With RPBE//r²SCAN+rVV10, we obtain for initially bare bixbyite Y2O3(111), after adsorbing 4.6 HBr per nm² (1.94 nm² cell) (remark: a rebuilt layer, which a real surface needn't reach) a ΔE_vac vs. the unmodified surface (referenced to the potential deep in the slab) of 1.04 eV.
With optB86b-vdW on r²SCAN geometries, we obtain for Rh impurity in intermetallic AuAl₂ [Fm3̄m, no. 225] (chemical-potential range limited by precipitation of the pure elements or by vacancies forming spontaneously, without other compounds as competing phases) (remark: the same calculation in r2SCAN missed its lab check) an equilibrium E_a for Al-vacancy-assisted diffusion from the ground-state site, Au-rich of 3.16 eV and an equilibrium activation energy Q for diffusion via Al vacancies in the Al-rich limit, measured from its lowest-energy site of 5.80 eV.
With hybrid DFT (HSE06), we obtain for interstitial O atom in the vicinity of the a-ZrO₂/a-SiO₂ interface (d = 0.8 Å from interface 1 into a-ZrO₂, bonding: 2 O (q = +2), 3 Zr (q = -2), E_F = VBM of a-ZrO₂, reference: molecular O₂) (remark: one site in one model; not converged with the cell's size; its depth differs with its charge; not checked against measurements) a defect formation energy E_f for q = +2 of -1.62 eV and a defect formation energy E_f for q = -1 of 3.29 eV.
With PBEsol ΔSCF on HSE06 geometries, we obtain for an N atom (bonded to 4 Si at 1.80 to 1.92 Å; 4.2 Å from the defect's centre; 1.0 Å into the amorphous SiO2 from the interface at the Si face (0001) of 4H-SiC) at an O vacancy (charge +2; 3.9 Å into the amorphous SiO2 from the interface at the Si face (0001) of 4H-SiC) in a stack of nitrided SiO2 on the polar faces of 4H-SiC (remark: atoms' shifts narrowly missed their lab check; one small model of the interface; not converged with the cell's size) a N 1s XPS peak position in binding energy (4H-SiC VBM at zero, calibrated to one measured peak) of 398.95 eV.
Calculations on GaN (space group P63mc) doped with 1.2×10²¹ cm⁻³ As (2.78% of the N sublattice) (neutral dopants in a periodic supercell, undoped r2SCAN lattice parameters, without SOC) with LAK on r²SCAN geometries (remark: not checked against measurements) yield a doping-induced conduction band edge shift (aligned at the host cores) of 0.063 eV, an unfolded weight at the conduction band edge E_c of 95 % and a fraction of the conduction band edge state on arsenic of 0.8 %.
With DFT (r2SCAN), we obtain for an O atom (bonded to 2 In and 1 Zn; 3.64 Å from the defect) at an O vacancy with one H 2.3 Å away (charge -1; as H on metal; the missing O was bonded to 2 In and 1 Ga; the metals nearest to the vacant site are Ga at 1.4 Å, In at 1.8 Å, In at 2.2 Å, Ga at 3.3 Å and Zn at 3.5 Å) in InGaZnO₄ (amorphous, quench rate = 3 K/ps) (remark: such values missed their lab check; a learned potential made the glass; metals trap two of the electrons, and in HSE06 such forms are almost never as stable as charge +1) a ¹⁷O NMR quadrupolar coupling parameter C_Q of 4.36 MHz and an electric field gradient asymmetry parameter of 0.78.
Calculations on HCOOH adsorption on fluorinated bixbyite In₂O₃(111), bridging F coverage 3.4 nm⁻² (associative (non-dissociative) adsorption at 0.56 nm⁻²) with rev-vdW-DF2//r²SCAN+rVV10 (remark: not checked against measurements; at best metastable, as a reacted form is lower in r2SCAN+rVV10; a bond of the surface opens) yield an E_ad (negative values indicate attraction to the surface) of -1.15 eV.
With r²SCAN+rVV10, we obtain for CH4 adsorbed on Cu(100), with half a layer of Cl in fourfold hollows (c(2×2)) (coverage 0.99 per nm², intact) a deformation energy of the surface of 0.00 eV, a deformation energy of the adsorbate of 0.00 eV, an interaction energy between the deformed adsorbate and the deformed surface of -0.13 eV, a nonlocal vdW term of the adsorption energy of -0.09 eV, a change in zero-point vibrational energy on adsorption of 0.02 eV and a highest harmonic wavenumber of the adsorbate of 3144 1/cm.
With HSE06 ΔSCF on r²SCAN geometries, we obtain for a Ga atom (with a share of the trapped electrons; neighbours O at 1.87, 1.91 and 1.91 Å; nearest metal In at 2.63 Å; 4.28 Å from the defect) at interstitial H (charge -1; as a hydroxyl; nearest metals Ga at 2.4 Å, In at 2.6 Å, Ga at 2.6 Å, Ga at 2.9 Å and In at 3.2 Å) in amorphous In-Ga oxide (In:Ga = 1:5) (remark: not checked against measurements; a learned potential made the glass; metals trap two of the electrons, and in HSE06 such forms are almost never as stable as charge +1; includes a lasting rearrangement of the glass; without the cell's charged background, about 0.2 eV higher per unit of positive charge) a gallium 2p core-level binding energy minus its mean value in the film without defects of -0.57 eV.
With HSE06 on r²SCAN geometries, we obtain for an O atom (bonded to 3 Ga and 1 Zn; to 3 Ga without the defect; 2.82 Å from the defect) at interstitial H (charge -1; as H on metal; nearest metals Zn at 1.6 Å, Zn at 2.2 Å, Zn at 2.4 Å, Zn at 2.8 Å and Ga at 2.8 Å) in amorphous Ga-Zn-O with Ga:Zn = 1:1 (remark: such values missed their lab check; a learned potential made the glass; usually not the lowest form at this charge; includes a lasting rearrangement of the glass) a ¹⁷O NMR quadrupolar coupling parameter C_Q of 3.08 MHz.
Calculations on diffusion of the Ti self-interstitial along the Σ5 (210)[001] symmetric tilt grain boundary in rock-salt TiN with DFT (r2SCAN) (remark: not checked against measurements) yield a defect segregation energy with respect to bulk TiN (negative = bound) of -8.26 eV.
With PBEsol on rescaled r²SCAN geometries (VASP), we obtain for the Al vacancy at the (111) coherent twin boundary in intermetallic Al₃Sc [Pm3̄m, no. 221] (mirror-type twin boundary, with respect to the same species on its bulk site) (remark: not checked against measurements) a site energy at 0.0 Å from the fault center with 8 Al and 4 Sc neighbors of -0.137 eV and a site energy at 2.3 Å from the fault center with 8 Al and 4 Sc neighbors of 0.036 eV.
With G0W0@ωB97X-D3(BJ)//ωB97X-D3(BJ), we obtain for gaseous In(allyl)3 (name: tris(allyl)indium) (remark: not checked against measurements) a binding energy of the occupied level numbered 8 from the HOMO, degenerate sets counted once of 15.7 eV, a binding energy of the occupied level numbered 9 from the HOMO, degenerate sets counted once of 18.2 eV, a binding energy of the occupied level numbered 10 from the HOMO, degenerate sets counted once of 21.3 eV, a binding energy of the occupied level numbered 11 from the HOMO, degenerate sets counted once of 23.7 eV, a binding energy of the occupied level numbered 12 from the HOMO, degenerate sets counted once of 23.8 eV and a binding energy of the occupied level numbered 13 from the HOMO, degenerate sets counted once of 24.7 eV.
With PBE0-D3(BJ)//ωB97X-D3(BJ), we obtain for the gas-phase ion-pair formation e⁻ + Ti(OMe)4(OMe2) → Ti(OMe)3(OMe2)⁺ + OCH3⁻ + e⁻ (remark: not checked against measurements) a thermochemical threshold at 0 K of 7.26 eV.
With RPBE//r²SCAN+rVV10, we obtain for the reaction Ni* + 2 F* + C2H6(g) → Ni vacancy + NiF(C2H5)(g) + HF(g) at a top Ni atom (originally bonded to 5 F) on NiF₂(110) (cell area 1.20 nm²) (remark: r2SCAN+rVV10 missed its lab check on which materials etch; another spin state is close in energy) an overall reaction energy, normalised to the number of atoms removed of 3.58 eV.
With PBEsol on r²SCAN geometries, we obtain for Zn diffusion by exchange with a vacancy in intermetallic IrAl [Pm3̄m, no. 221] (occupying the Al lattice site, associated with a missing Al atom) (remark: not checked against measurements; an upper bound; activation energies built on it missed their lab check) a migration barrier in all three dimensions of 2.38 eV and a highest transition-state energy among the impurity hops, referenced to the ground-state impurity–vacancy complex of 1.99 eV.
With ωB97M-V//ωB97X-D3(BJ), we obtain for the gas-phase dissociation Pt(CO)2(PMe3)⁺ → Pt(CO)(PMe3) + CO⁺ (remark: not checked against measurements) a D(0 K) of 8.22 eV.
Calculations on the gas-phase dissociative ionization e⁻ + Nb(NMe2)2 → Nb(NMe2) + NMe2⁺ (rearranged) + 2 e⁻ with PBE0-D3(BJ)//ωB97X-D3(BJ) (remark: not checked against measurements) yield a thermochemical threshold at 0 K of 9.32 eV.
Calculations on an Er-for-Sn substitution in Zn₂SnO₄ (zinc tin oxide) [P4₁22, no. 91] with DD-RSH-CAM (remark: this method missed its lab check) yield a q_min (lowest stable charge state) of -1 e.
Calculations on a Be-for-Mo substitution in Mo₃Si (molybdenum silicide) [Pm3̄n, no. 223] (chemical-potential range limited by precipitation of the pure elements or by vacancies forming spontaneously, without other compounds as competing phases) with DFT (r2SCAN) (remark: not checked against measurements) yield a defect formation energy of dissolved Be, Mo-rich chemical potentials, bulk Be reference of 1.51 eV and a defect formation energy of dissolved Be, Si-rich chemical potentials, bulk Be reference of 1.06 eV.
Calculations on the aqueous cleavage of the B-N bond of B(NH2)2-NHB(NH2)2 (a cluster model of boron nitride) by F⁻ (3 further explicit waters, etchant at 1 mol/L, associative path) with DLPNO-CCSD(T)/CBS//B3LYP-D4 plus ωB97M-V/SMD solvation (remark: this method missed its lab check; the change with temperature is unreliable) yield a common logarithm of the transition-state theory (TST) rate per bond per second in 1 molar etchant at 80 °C of -7.4.
Calculations on an O atom (bonded to 3 In at 2.03 to 2.13 Å) in amorphous In-Ga-Zn oxide (In:Ga:Zn = 3:1:1) (defect-free, quenched sample 7) with HSE06 on r²SCAN geometries (remark: such values missed their lab check; a learned potential made the glass) yield a ¹⁷O NMR quadrupolar coupling parameter C_Q of 4.96 MHz.
Calculations on the etch step *Zr + *OH + HCl(g) → *Zr-Cl + H2O(g) (HCl turning OH into H2O; once the site has reacted with 1 HCl) on monoclinic ZrO₂ (001) surface without adsorbates (in-plane cell area of 1.07 nm²) with transition-state theory on HSE06-D3(BJ)//r²SCAN+rVV10 (remark: not checked against measurements; a lower path may exist; the reference surface relaxed to a lower form; the surface is metastable, as it has a lower form) yield a base-10 logarithm of the reaction rate in s⁻¹ per unoccupied site, starting from the gaseous reactant at 1 Torr and 600 °C of 4.3.
With harmonic transition-state theory on optB88-vdW//rev-vdW-DF2, we obtain for the reaction Ir(cyclo[C(CH2)CHCHCHCH])(chd)* → Ir(chd)* + cyclo[C(CH2)CHCHCHCH]* on Ir(100) (chd: 1,3-cyclohexadiene) (remark: the same calculation in rev-vdW-DF2 missed its lab check on barriers; the barrier may be far too high, as the path may not begin at the reactant's lowest pose) a log10 of the reverse rate constant in s⁻¹ at 300 °C, per site at unit coverages of -1.3.
Calculations on a Ga atom (neighbours O at 1.80, 1.82, 1.90 and 1.99 Å; nearest metal Ga at 2.97 Å; 2.1 Å from the defect) at an O vacancy (charge +2; the missing O was bonded to 1 In and 2 Ga; nearest metals Ga at 2.1 Å, Ga at 2.2 Å, In at 2.9 Å, In at 3.3 Å and Ga at 3.4 Å) in amorphous In-Ga-O with In:Ga = 1:2 with DFT (r2SCAN) (remark: not checked against measurements; a learned potential made the glass; without the cell's charged background, about 0.2 eV higher per unit of positive charge; with the core hole its sign may differ) yield an initial-state contribution to the Ga 1s binding energy shift from the average over Ga atoms in the defect-free film of 0.36 eV and a defect-induced initial-state shift in the Ga 1s binding energy of the same atom of 0.74 eV.
With PBEsol ΔSCF on r²SCAN geometries, we obtain for an O monovacancy paired with an Y-for-Hf substitution in HfSiO₄ [I4₁/amd, no. 141] (charge -1, atom: Y with 7 O at 2.22 to 2.40 Å, part of the defect) (remark: such values missed their lab check, which had only other elements) an Y 3d BE shift referenced to the yttrium-on-hafnium defect with charge -1 of 0.11 eV.
With LAK on r²SCAN geometries, we obtain for a Zn atom (bonded to 5 O; to 4 O without the defect; 3.53 Å from the defect) at an O vacancy (charge +2; the missing O was bonded to 1 In, 1 Ga and 1 Zn; nearest metals Ga at 1.9 Å, Zn at 2.0 Å, In at 2.6 Å, Ga at 3.3 Å and Ga at 3.3 Å) in amorphous phase of In-Ga-Zn-O with 2:1:2 cation stoichiometry (remark: such values missed their lab check; a learned potential made the glass; includes a lasting rearrangement of the glass) a C_Q (e²qQ/h) of ⁶⁷Zn of -10.4 MHz.
With HSE06 ΔSCF, we obtain for an O atom (bonded to 1 Al at 1.74 Å and 2 Hf at 2.09 to 2.32 Å; 2.6 Å from the defect's centre; 1.0 Å into the amorphous HfO2 from the interface) at an O vacancy with added H (charge -1; 0.3 Å into the amorphous HfO2 from the interface) in a stack of amorphous HfO2 on amorphous Al2O3 (remark: atoms' shifts narrowly missed their lab check; one small model of the interface; includes a wider rearrangement of the stack) an O 1s chemical shift relative to the same atom in the absence of the defect of -0.17 eV.
With r²SCAN+rVV10, we obtain for the band of the umbrella of CH3 bonded to Si (one mode per cell) at the reacting site after the step SiH3CH3(g) → SiH2CH3* + H* (at the two atoms of one dimer (bare Ge and bare Ge)) on clean Ge(001)-(2×1) surface (simulation cell of 2.6 nm²) (remark: not checked against measurements; the product may have lower forms) an infrared band strength per cell for out-of-plane polarisation of 0.2 km/mol.
With ωB97M-V//ωB97X-D3(BJ), we obtain for the encounter complex in the gas-phase protolytic reaction of Si(CH₃)(OH)₃ with H₂O yielding Si(OH)₄ and CH₄ (2S+1 = 1) (remark: not checked against measurements) a relative enthalpy ΔH at 298 K (isolated reactants taken as zero) of -30.9 kJ/mol.
With HISS + one-dimensional multiphonon theory with HSE06 coupling, we obtain for a Ni-for-Ti substitution in rutile TiO₂ (μ_tot(q = -1) = 1 μB, μ_tot(q = -2) = 2 μB) (remark: depends on the cell's size; the host also self-traps holes; other routes probably dominate; such values missed their lab check badly, and real capture can be far faster) a hole capture cross-section σ_p at 300 K via direct multiphonon emission, defect charge q = -2 before capture of 1.8e-18 cm².
With DFT (r2SCAN), we obtain for an In atom (bonded to 6 O at 2.13 to 2.23 Å) in amorphous In-Zn-O with In:Zn = 1:5 (melt-quench model no. 3, without defects) (remark: such values missed their lab check, which had only other elements; a learned potential made the glass) a C_Q(¹¹⁵In) of 98 MHz and an electric field gradient asymmetry parameter of 0.25.